hexagonal Ni$_{6}$PtCo (space group P$\bar{6}$m2, no. 187) by EAM (force field) → bulk modulus K 188 GPa